Calculated properties

Q: What does DFT-PBEsol give for Sc6Sb3AsSe2 (C2/m)?
A: The bulk modulus is 80 GPa.

Task: estimate the DFT-PBEsol result for Rb5CuBi2 (R-3m).
Answer: shear modulus (Hill average) 4.69 GPa, Young's modulus (Hill average) 12.63 GPa, elastic constant C11 25.98 GPa, elastic constant C12 10.98 GPa, elastic constant C13 3.49 GPa and elastic constant C33 35.02 GPa

Q: What does PET-OMat-S (machine-learned potential) give for a neutral Mg-on-Fe antisite (MgFe) in Mg2FeGa3 (P63/mmc) (36-atom supercell, referenced to the pure elements)?
A: The formation energy is 0.51 eV.

Task: estimate the SCAN+rVV10 result for an AgIn4(110) slab (I4/mmm) (t_film = 7.0 Å) (remark: doubtful).
Answer: density of states within about 0.2 eV of the Fermi level 0.411 states/eV per atom